Computed values

With r²SCAN, we obtain for CuCr2O4 (I41md) a net magnetization of 0.00 μB/atom. In the lab, CuCr2O4 (tetragonally distorted normal spinel, I41/amd) shows a saturation moment per atom of 0.071 μB.